Task: estimate the r2SCAN meta-GGA result for tetragonal YGe (space group I4₁/amd) (remark: metallic, and in good metals electrons carry most of the heat).
Answer: Pugh's ratio B/G 2.54, longitudinal wave speed cL 4.65 km/s, transverse acoustic velocity 2.36 km/s, mean sound velocity vm 2.65 km/s, TD 278 K and glass limit of κ_lat 0.65 W m⁻¹ K⁻¹